DFT results

| formula | space group | system | functional | remark | result | experiment |
|---|---|---|---|---|---|---|
| gupeiite (triiron silicide) | - | uniaxially strained by -2.4% along [001] | LDA+SOC | - | magnetic moment per atom 1.2 μ_B/atom | unstrained Fe3Si (D0_3, Fm-3m): saturation moment per atom 1.15 μB (polycrystal, 300 K, MPMS magnetometry) |
| CuBiSeO | P4/nmm, tetragonal | - | r2SCAN | - | lowest zone-center optical phonon frequency (negative if imaginary) 39.81 cm^-1 | - |
| Zn2HgCdMg2Te6 | P2, monoclinic | biaxially strained by -1.2% in the (001) plane | PET-OMat-S (machine-learned potential) | - | lowest zone-center optical phonon frequency (negative if imaginary) 13.39 cm^-1 | - |
| ramsdellite TiO2 | Pnma | at 10 GPa | HSE06 | - | longest Ti bond length in the first coordination shell 2.064 Å; relative change in volume ΔV/V0 -9.249 % | - |
| ZnCu2GeTe2S2 | Fmm2, orthorhombic | - | HISS | doubtful: it includes the strain energy of another functional's geometry | formation energy referenced to the I-42m phases of Cu2ZnGeTe4 and Cu2ZnGeS4 67.01 meV per atom | - |
| AlB2N3 | P-4m2, tetragonal | pressurized to 4.5 GPa | PBEsol | - | lowest zone-center optical phonon frequency (negative if imaginary) 186.3 cm^-1 | - |
| AuTa4 | I4/m, tetragonal | biaxially strained by +1% in the (110) plane | EAM (force field) | - | elastic strain energy 2.272 meV per atom; average of the two in-plane principal stresses (tension taken as positive) 1.976 GPa | - |
| MgK2GeSe4 | I-42m, tetragonal | - | r2SCAN+D3(BJ) | doubtful | direction-averaged hole mass mh (harmonic mean) 1.264 m_0 | - |
| Al2Nb2Ti | P4/mbm, tetragonal | - | PBEsol | - | average volume per atom 17 Å3/atom | - |
| Ga2Te5 | C2/m | - | r2SCAN+D3(BJ) | - | CBM effective mass 0.42 m_0 | - |
| RbK3Ge2As4 | Cm, monoclinic | - | r2SCAN | - | lowest zone-center optical phonon frequency (negative if imaginary) 59.63 cm^-1 | - |
| dicalcium stannate | Pbam, orthorhombic | biaxially strained by +3% in the (001) plane | HISS | - | calculated electronic band gap 5.4 eV | unstrained Ca2SnO4 (Pbam): band gap 5.05 eV |
| B-type scandium sesquioxide | C2/m, monoclinic | - | PBEsol | - | calculated minimum direct band gap 3.796 eV | Sc2O3 (Ia-3): band gap 5.7 eV |
| Al3CuRu2 | P3m1, trigonal | lattice fixed to that of Ag2CuAl3 | HSE06 | - | calculated electronic band gap 0.0 eV | - |
| Zn2HgMgS4 | P-4m2, tetragonal | - | TASK | - | CBM effective mass 0.28 m_0 | - |
| rocksalt sodium fluoride | Fm-3m, cubic | biaxially strained by -1.5% in the (111) plane | PBEsol | doubtful | lowest zone-center optical phonon frequency (negative if imaginary) 258.6 cm^-1 | - |
| Si2CGe | Fmm2, orthorhombic | uniaxially strained by -0.8% along [001] | HSE06 | - | elastic strain energy 0.619 meV per atom; stress along the uniaxial loading direction (positive for tension) -1.524 GPa | - |
| BaCaN12 | Pm | - | r2SCAN | - | CBM effective mass 1.93 m_0 | - |
| Zn2MgSrGe2 | P-3m1, trigonal | - | r2SCAN | - | average volume per atom 21 Å3/atom | - |
| BaSr2Zn | P4mm | - | PBEsol | - | bulk modulus 16 GPa | - |
| HgBeS2 | I-42d, tetragonal | - | TPSS | - | CBM effective mass 0.22 m_0 | - |
| CdCu2SiS2Se2 | Fmm2, orthorhombic | pressurized to 1 GPa | LDA | - | calculated minimum direct band gap 0.835 eV | - |
| divanadium nitride | Pnnm, orthorhombic | - | r2SCAN | - | mean density of states in a window of roughly ±0.2 eV centred on EF 0.597 states/eV per atom | - |
| AgCsTe | P-6m2, hexagonal | - | LDA | - | lowest zone-center optical phonon frequency (negative if imaginary) 60.44 cm^-1 | - |
| ZnAgPtPd | I4/mmm, tetragonal | - | PBEsol | - | mean density of states in a window of roughly ±0.2 eV centred on EF 0.348 states/eV per atom; arithmetic mean of the Voigt and Reuss shear moduli 48.06 GPa; isotropic Young's modulus in the Voigt–Reuss–Hill (VRH) scheme 132.2 GPa; C11 237.2 GPa; C12 119.6 GPa; C13 170.2 GPa | - |
| SbGaO3 | Pcca, orthorhombic | - | PBEsol | without LO-TO splitting | ω_max(Γ) 757 cm^-1 | - |
| InAl2P3 | I-4m2 | - | LDA | - | calculated minimum direct band gap 1.635 eV | - |
| InGa2P2Bi | Cm, monoclinic | - | PET-OMAD-S (machine-learned potential) | - | formation enthalpy -0.2 eV per atom | - |
| rock-salt CaO | Fm-3m | - | AM05 | - | static k value 17 | static permittivity 11.8 (283 K, at 2 MHz) |
| AlCu3 | I4/mmm, tetragonal | - | PBEsol | - | average volume per atom 12 Å3/atom | - |
| Ga3AgBa | I-4m2, tetragonal | - | PET-MAD-S 1.6 (machine-learned potential) | - | bulk modulus 50 GPa | - |
| Hf4CB3 | P4/mmm, tetragonal | - | LDA | - | mean density of states in a window of roughly ±0.2 eV centred on EF 0.406 states/eV per atom | - |